At the RPBE level, interstitial H at the Σ9 (221)[1-10] symmetric tilt grain boundary in CsCl-type RuAl (one solute atom per 0.80 nm²) (remark: not checked against measurements) shows a segregation energy at the most stable site, relative to an interstitial site in bulk RuAl (negative = favourable) of -0.39 eV. At the r²SCAN level, interstitial F at the coincidence interface of RuAl(110) with Ti-terminated TiN(111) (most stable interstitial site, one solute atom per 1.64 nm², matched at 13:21 surface cells, rotated by 11.3°, TiN strained by 1.7% and -1.2%) (remark: not checked against measurements; an idealized interface, with no sites tried inside the TiN) shows an E_segr vs interstitial solute in bulk RuAl (<0 = bound) of -3.05 eV.